How well do first-principles methods describe CaAu5 (F-43m)?

Band gap
- calculated, RPBE: 0.00 eV
- calculated, r2SCAN+rVV10: 0.00 eV
- calculated, PBE: 0.00 eV
- calculated, PBE+D3(BJ): 0.00 eV
- calculated, TPSS: 0.00 eV
- calculated, SCAN: 0.00 eV
- calculated, r2SCAN-L: 0.00 eV
- calculated, LDA: 0.00 eV
- calculated, PBEsol: 0.00 eV
- calculated, HISS+SOC: 0.00 eV
- calculated, PW91: 0.00 eV
- calculated, r2SCAN: 0.00 eV
- calculated, HSE12s: 0.00 eV
- calculated, HSE06: 0.00 eV
- experiment: 0 eV (AuBe5 type, a metal, no gap)

Superconducting temperature
- calculated, r2SCAN, by Allen and Dynes formula: 0.52 K
- calculated, anisotropic Eliashberg theory in PBEsol: 0.2 K
- calculated, r2SCAN, by McMillan's formula: 0.51 K
- calculated, isotropic Eliashberg theory in PBEsol: 0.2 K
- calculated, PBEsol + SOC, by McMillan's formula: 0.14 K
- calculated, r2SCAN: 0.45 K
- calculated, PBEsol + SOC, by Allen and Dynes formula: 0.14 K
- calculated, PBEsol + SOC: 0.12 K
- experiment: 0.38 K (AuBe5 type)

Lattice constant a
- calculated, PBEsol: 7.72 Å
- calculated, PBE: 7.861 Å
- calculated, r2SCAN: 7.794 Å
- experiment: 7.747 Å (C15b)